Simulation summary

monoclinic WMo₃O₁₂ (Pm, #6); r²SCAN+rVV10; volume: 12.3 Å³/atom